First-principles data

compound, space group, system, functional, remark, EA [eV], lab value
HgBeSe2 (mercury beryllium selenide), "I-42d, #122", "(101) slab, top layer a half layer of Se, then Hg, from the bulk band edges", DFT (r2SCAN), -, 4.85, -
ScNbIr2Sb2 (scandium niobium iridium antimonide), "Pmn2_1, #31", "(100) slab, top layer ScNbIr2Sb2, then ScNbIr2Sb2, from the bulk band edges", DFT (r2SCAN), -, 3.56, -
LiBeAs (lithium beryllium arsenide), "P4/nmm, #129", "(001) slab, top layer Li, then As, from the bulk band edges", DFT (r2SCAN), -, 1.78, -
AlVO4, P-1, "(010) surface, ending in O over AlO (out of Al2VO2), V, O, O and O, from the bulk band edges", DFT (r2SCAN), -, 4.83, -
silver indium sulfide (010), "Pna2_1, #33", "top layer AgInS2, then AgInS2, from the bulk band edges", DFT (r2SCAN), -, 5.00, -
ordered Ga1.5Al0.5O3 (10-11), "R-3, #148", "top layer AlO, then O, from the bulk band edges", DFT (r2SCAN), -, 3.21, -
ordered Mg0.25Zn0.75S (210), "P-43m, #215", "top layer a half layer of Zn, then a half layer of S, Zn (out of MgZn) and 2 S, from the bulk band edges", DFT (r2SCAN), -, 3.24, -
C16H15CdClN2O2S (10-1), "P-1, #2", "top layer H, then H (out of CH2), S, C, a half layer of C, H, CH (out of CH2), CH and C, from the bulk band edges", hybrid DFT (HSE06), -, 3.41, -
LiBa3Ru2O9, Cmcm, "(001) surface, ending in BaO3 over Ru, from the bulk band edges", hybrid DFT (HSE06), -, 4.70, -
PrP3O9, C2221, "(001) surface, ending in half a plane of O over O and PO3, from the bulk band edges", DFT (r2SCAN), 4f levels left out, 1.56, -
ordered AgGa0.5Al0.5Te2 (110), "I-4, #82", "top layer Te, then AgAl, from the bulk band edges", r²SCAN+rVV10, -, 4.08, -
57R-silicon carbide (01-12), "R3m, #160", "top layer C (out of Si4C4), then SiC (out of Si3C3), a half layer of Si4C4, a half layer of Si4C4, Si4C4, Si3C3 (out of Si4C4) and Si3C3, from the bulk band edges", hybrid DFT (HSE06), -, 3.55, "SiC (4H, P63mc): electron affinity 3.55 eV"
BaMn2F6 (barium manganese fluoride), "P-31m, #162", "(10-11) slab, top layer F, then F and Mn, from the bulk band edges", r²SCAN+U, -, 2.22, -
Sr2CaMoO6 (strontium calcium molybdenum oxide), "Pmmn, #59", "(100) slab, top layer O, then O, from the bulk band edges", DFT (r2SCAN), -, 3.69, -
Gd4Al4O11 (gadolinium aluminum oxide), "Pm, #6", "(001) slab, top layer 2 O, then Gd, Al2O and O, from the bulk band edges", DFT (r2SCAN), -, 2.38, -
AgB3O5, Pna21, "(010) surface, ending in BO over O, from the bulk band edges", hybrid DFT (HSE06), -, 3.60, -